Calculations on Co9Ga8Sb2 (C2/m) with r2SCAN yield an energy of formation of -0.1 eV/atom. Calculations on ThTa4S8 (P63/mmc) with r2SCAN yield a bulk modulus of 93 GPa. With r2SCAN, with faces that a learned potential relaxed and DFT didn't, we obtain for Co9S4 (I4/m) a formation energy of a 5 nm particle, from slabs that a learned potential relaxed and DFT didn't of -0.045 eV per atom. Calculations on LiNiCuZnSb2 (P4/nmm) with r2SCAN+rVV10 yield an energy of formation of -0.2 eV/atom.